DFT results

We ran r²SCAN with HSE06's shift on amorphous Ge₁₆As₈Se₇₆ (remark: a learned potential made the glass; this method failed a lab check: Tauc gap, between like materials) and found that its theoretical Tauc gap is 1.69 eV.
We ran r²SCAN with HSE06's shift on amorphous Si₀.₃₉Y₀.₃₆Al₀.₂₅O₁.₂₃₃N₀.₃₀₈ (remark: a learned potential made the glass) and found that its theoretical Tauc gap is 5.14 eV and its refractive index at 633 nm is 1.836.
We ran r²SCAN with HSE06's shift on amorphous 3.6Nb₂O₅-5.2WO₃-91.2TeO₂ (mol%) (remark: a learned potential made the glass) and found that its theoretical Tauc gap is 3.56 eV and its refractive index at 633 nm is 2.179.
We ran r²SCAN with HSE06's shift on amorphous B₀.₆₃Al₀.₃₇O₁.₀₁₈N₀.₃₂₁ (remark: a learned potential made the glass) and found that its theoretical Tauc gap is 5.52 eV and its refractive index at 633 nm is 1.680.
When amorphous 81.8In₂O₃-18.2WO₃ (mol%) is calculated with r²SCAN with HSE06's shift (remark: a learned potential made the glass), the theoretical Tauc gap is 2.65 eV and the refractive index at 633 nm is 2.124.
When amorphous As₄₅Ga₁₆Se₃₉ is calculated with r²SCAN with HSE06's shift (remark: a learned potential made the glass; this method failed a lab check: Tauc gap, between like materials), the theoretical Tauc gap is 1.11 eV.
When amorphous 78.2SiO₂-12.1P₂O₅-6.9BaO-2.9Na₂O (mol%) is calculated with r²SCAN with HSE06's shift (remark: a learned potential made the glass), the theoretical Tauc gap is 6.86 eV and the refractive index at 633 nm is 1.490.
When amorphous Si61Ca15Mg13B11 oxynitride with 45% N is calculated with r²SCAN with HSE06's shift (remark: a learned potential made the glass), the theoretical Tauc gap is 5.07 eV and the refractive index at 633 nm is 1.762.